Computed values

ZrMn$_{2}$B$_{4}$ (Imm2, No. 44) by r²SCAN => mean nearest-neighbour (NN) distance of manganese for a coordination number of 6 2.274 angstrom